{"compound": "(010)-oriented Nb1 Se8 Sr1 Ti1 Tl5 surface", "space_group": "Pc", "method": "r²SCAN+rVV10", "surface energy [J/m²]": 0.29}
{"compound": "(20-21)-oriented Bi1 In1 Pb2 surface", "space_group": "P-6m2", "method": "r²SCAN+rVV10", "surface energy [J/m²]": 0.43}
{"compound": "KSbSe2", "space_group": "Cc", "system": "(110) surface", "method": "r²SCAN+rVV10", "surface energy [J/m²]": 0.21}
{"compound": "(311)-oriented F1 N1 O2 surface", "space_group": "Cmcm", "method": "r²SCAN+rVV10", "surface energy [J/m²]": 0.11}